Simulation summary

| Compound | Space group | Functional | Lowest zone-center optical phonon frequency (negative if imaginary) [cm-1] |
|---|---|---|---|
| HfZrMoNi | P4mm | MACE-MPA-0 (machine-learned potential) | 80.71 |
| GeTe3 | P4/mmm | DFT-PBEsol | -80.63 |